{"compound": "La3S5", "space_group": "P63/mcm", "method": "DFT (r2SCAN)", "interband ε2 (3 eV)": 1.6, "interband ε2 (5 eV)": 9.5}
{"compound": "Rh2La3", "space_group": "R-3c", "method": "DFT (r2SCAN)", "interband ε2 (3 eV)": 16, "interband ε2 (5 eV)": 6.5}
{"compound": "VErB4", "space_group": "Pbam", "method": "DFT (r2SCAN)", "interband ε2 (3 eV)": 13, "interband ε2 (5 eV)": 9.3}
{"compound": "BiGa2La8", "space_group": "C2/m", "method": "DFT (r2SCAN)", "interband ε2 (0.5 eV)": 79, "interband ε2 (0.75 eV)": 58, "interband ε2 (1 eV)": 45, "interband ε2 (1.25 eV)": 39, "interband ε2 (1.5 eV)": 34, "interband ε2 (2 eV)": 23}